Task: estimate the r²SCAN result for orthorhombic Zn2AlO2N (space group Cmc2_1).
Answer: LTC in the direction of easiest heat flow at 300 K from the phonon Boltzmann equation at the r2SCAN level 26.60 W/(m K)

Q: What does r²SCAN+rVV10 give for monoclinic Sr2BiScO6 (space group P2_1/c)?
A: The LTC in the direction of easiest heat flow at 300 K from the phonon Boltzmann equation at the r2SCAN level is 4.07 W/(m K).

Task: estimate the r²SCAN result for rhombohedral Sr4CaO5 (space group R-3m) (temperature: 300).
Answer: LTC in the direction of easiest heat flow at 300 K from the phonon Boltzmann equation at the r2SCAN level 7.63 W/(m K), average LTC at 300 K excluding isotope scattering, from r2SCAN Boltzmann transport calculations 7.46 W/(m K), 4-phonon to total scattering rate ratio for heat-carrying modes (phonon BTE, r2SCAN, 300 K) 8.2 %, Λ_50 at 300 K (phonon BTE, r2SCAN) 48.1 nm, lattice contribution to the thermal conductivity along a at 300 K (Boltzmann transport, r2SCAN functional) 7.63 W/(m K) and κ_ph(300 K) parallel to b from the Peierls–Boltzmann equation at the r²SCAN level 7.63 W/(m K)

Q: What does r²SCAN give for AgZn2InS4 (space group Pmn21) (temperature: 300)?
A: The LTC in the direction of easiest heat flow at 300 K from the phonon Boltzmann equation at the r2SCAN level is 4.04 W/(m K), the average LTC at 300 K excluding isotope scattering, from r2SCAN Boltzmann transport calculations is 3.85 W/(m K), the 4-phonon to total scattering rate ratio for heat-carrying modes (phonon BTE, r2SCAN, 300 K) is 26.9 %, the Λ_50 at 300 K (phonon BTE, r2SCAN) is 124.2 nm, the lattice contribution to the thermal conductivity along a at 300 K (Boltzmann transport, r2SCAN functional) is 3.90 W/(m K) and the κ_ph(300 K) parallel to b from the Peierls–Boltzmann equation at the r²SCAN level is 3.50 W/(m K).

Q: What does r²SCAN give for Sr3BiN (space group Pm-3m)?
A: The LTC in the direction of easiest heat flow at 300 K from the phonon Boltzmann equation at the r2SCAN level is 2.87 W/(m K) and the bulk-normalised phonon thermal conductivity κ_ph/κ_ph,bulk at grain size d = 50 nm and T = 300 K (r2SCAN) is 77 %.

Q: What does r²SCAN give for half-Heusler LaPdBi?
A: The LTC in the direction of easiest heat flow at 300 K from the phonon Boltzmann equation at the r2SCAN level is 2.67 W/(m K).

Q: What does r²SCAN+rVV10 give for monoclinic Cu2CdGeTe2S2 (space group C2)?
A: The LTC in the direction of easiest heat flow at 300 K from the phonon Boltzmann equation at the r2SCAN level is 3.98 W/(m K).

Task: estimate the r²SCAN result for tetragonal Zn2GeSe4 (space group I-4) (temperature: 300, grain: 20).
Answer: LTC in the direction of easiest heat flow at 300 K from the phonon Boltzmann equation at the r2SCAN level 7.77 W/(m K), average LTC at 300 K excluding isotope scattering, from r2SCAN Boltzmann transport calculations 7.59 W/(m K), 4-phonon to total scattering rate ratio for heat-carrying modes (phonon BTE, r2SCAN, 300 K) 7.7 %, Λ_50 at 300 K (phonon BTE, r2SCAN) 85.3 nm, lattice contribution to the thermal conductivity along a at 300 K (Boltzmann transport, r2SCAN functional) 7.77 W/(m K) and κ_ph(300 K) parallel to b from the Peierls–Boltzmann equation at the r²SCAN level 7.77 W/(m K)

Task: estimate the r²SCAN+rVV10 result for cubic Ca6HfO8 (space group Fm-3m).
Answer: LTC in the direction of easiest heat flow at 300 K from the phonon Boltzmann equation at the r2SCAN level 8.48 W/(m K)

Q: What does r²SCAN give for HfVO4 (space group P2/c) (temperature: 300) (remark: without scattering by spins)?
A: The LTC in the direction of easiest heat flow at 300 K from the phonon Boltzmann equation at the r2SCAN level is 10.12 W/(m K), the average LTC at 300 K excluding isotope scattering, from r2SCAN Boltzmann transport calculations is 8.75 W/(m K), the lattice contribution to the thermal conductivity along a at 300 K (Boltzmann transport, r2SCAN functional) is 9.94 W/(m K), the κ_ph(300 K) parallel to b from the Peierls–Boltzmann equation at the r²SCAN level is 6.48 W/(m K) and the κ_L along c at 300 K (r2SCAN-BTE) is 9.68 W/(m K).

Q: What does r²SCAN give for LiScS2 (space group R-3m)?
A: The LTC in the direction of easiest heat flow at 300 K from the phonon Boltzmann equation at the r2SCAN level is 6.82 W/(m K) and the r2SCAN isotope effect P = (κ_pure − κ_nat)/κ_nat on the lattice thermal conductivity at 300 K is 0.48 %.

Q: What does r²SCAN give for triclinic Ca2V2O7 (space group P-1)?
A: The LTC in the direction of easiest heat flow at 300 K from the phonon Boltzmann equation at the r2SCAN level is 3.08 W/(m K) and the r2SCAN isotope effect P = (κ_pure − κ_nat)/κ_nat on the lattice thermal conductivity at 300 K is 0.22 %.

Q: What does r²SCAN give for cubic La3In2Ga3O12 (space group Ia-3d)?
A: The LTC in the direction of easiest heat flow at 300 K from the phonon Boltzmann equation at the r2SCAN level is 7.59 W/(m K).

Task: estimate the r²SCAN+rVV10 result for tetragonal Tl2HgSnTe4 (space group I-42m).
Answer: LTC in the direction of easiest heat flow at 300 K from the phonon Boltzmann equation at the r2SCAN level 0.43 W/(m K)

Task: estimate the r²SCAN result for tetragonal AgMg2GaSe4 (space group I-42m).
Answer: LTC in the direction of easiest heat flow at 300 K from the phonon Boltzmann equation at the r2SCAN level 2.55 W/(m K)

Q: What does r²SCAN+rVV10 give for monoclinic Ga5P3Se3 (space group Cc) (temperature: 300, grain: 20)?
A: The LTC in the direction of easiest heat flow at 300 K from the phonon Boltzmann equation at the r2SCAN level is 11.69 W/(m K), the average LTC at 300 K excluding isotope scattering, from r2SCAN Boltzmann transport calculations is 9.78 W/(m K), the 4-phonon to total scattering rate ratio for heat-carrying modes (phonon BTE, r2SCAN, 300 K) is 11.7 %, the Λ_50 at 300 K (phonon BTE, r2SCAN) is 206.3 nm, the lattice contribution to the thermal conductivity along a at 300 K (Boltzmann transport, r2SCAN functional) is 11.69 W/(m K) and the κ_ph(300 K) parallel to b from the Peierls–Boltzmann equation at the r²SCAN level is 5.84 W/(m K).

Task: estimate the r²SCAN result for rhombohedral ZnGa4As4S (space group R3m).
Answer: LTC in the direction of easiest heat flow at 300 K from the phonon Boltzmann equation at the r2SCAN level 22.27 W/(m K)

Q: What does r²SCAN give for rhombohedral Y3GaO6 (space group R-3) (temperature: 300)?
A: The LTC in the direction of easiest heat flow at 300 K from the phonon Boltzmann equation at the r2SCAN level is 8.77 W/(m K), the average LTC at 300 K excluding isotope scattering, from r2SCAN Boltzmann transport calculations is 8.35 W/(m K), the 4-phonon to total scattering rate ratio for heat-carrying modes (phonon BTE, r2SCAN, 300 K) is 2.8 %, the Λ_50 at 300 K (phonon BTE, r2SCAN) is 59.2 nm, the lattice contribution to the thermal conductivity along a at 300 K (Boltzmann transport, r2SCAN functional) is 8.77 W/(m K) and the κ_ph(300 K) parallel to b from the Peierls–Boltzmann equation at the r²SCAN level is 8.77 W/(m K).

Task: estimate the r²SCAN+rVV10 result for kyanite (Al2SiO5).
Answer: LTC in the direction of easiest heat flow at 300 K from the phonon Boltzmann equation at the r2SCAN level 29.12 W/(m K)

Q: What does r²SCAN give for alumotantite (AlTaO4)?
A: The LTC in the direction of easiest heat flow at 300 K from the phonon Boltzmann equation at the r2SCAN level is 14.09 W/(m K).

Task: estimate the r²SCAN+rVV10 result for orthorhombic Cd2ZnTe3 (space group Imm2) (temperature: 300).
Answer: LTC in the direction of easiest heat flow at 300 K from the phonon Boltzmann equation at the r2SCAN level 4.79 W/(m K), average LTC at 300 K excluding isotope scattering, from r2SCAN Boltzmann transport calculations 4.53 W/(m K), 4-phonon to total scattering rate ratio for heat-carrying modes (phonon BTE, r2SCAN, 300 K) 24.9 %, Λ_50 at 300 K (phonon BTE, r2SCAN) 127.7 nm, lattice contribution to the thermal conductivity along a at 300 K (Boltzmann transport, r2SCAN functional) 4.79 W/(m K) and κ_ph(300 K) parallel to b from the Peierls–Boltzmann equation at the r²SCAN level 4.08 W/(m K)

Q: What does r²SCAN give for MgZn2Se3 (space group Cc)?
A: The LTC in the direction of easiest heat flow at 300 K from the phonon Boltzmann equation at the r2SCAN level is 12.32 W/(m K).

Q: What does r²SCAN+rVV10 give for monoclinic Mg2HgTe3 (space group Cc)?
A: The LTC in the direction of easiest heat flow at 300 K from the phonon Boltzmann equation at the r2SCAN level is 1.28 W/(m K).

Q: What does r²SCAN+rVV10 give for triclinic CaAs2P (space group P-1) (temperature: 300) (remark: without scattering by electrons)?
A: The LTC in the direction of easiest heat flow at 300 K from the phonon Boltzmann equation at the r2SCAN level is 4.08 W/(m K), the average LTC at 300 K excluding isotope scattering, from r2SCAN Boltzmann transport calculations is 3.41 W/(m K), the lattice contribution to the thermal conductivity along a at 300 K (Boltzmann transport, r2SCAN functional) is 2.72 W/(m K), the κ_ph(300 K) parallel to b from the Peierls–Boltzmann equation at the r²SCAN level is 3.94 W/(m K) and the κ_L along c at 300 K (r2SCAN-BTE) is 3.67 W/(m K).